Computed values

KLiTe (space group P63/mmc) by QSGW => least direct gap by QSGW 4.83 eV
chalcopyrite MgGeP2 by QSGW => least direct gap by QSGW 2.64 eV [lab value: MgGeP2 (sphalerite, F-43m): band gap = 2.0 eV]
β-Ga2Se3 (space group Cc) by QSGW => least direct gap by QSGW 2.90 eV [lab value: band gap = 1.98 eV (β, 300 K, electrical)]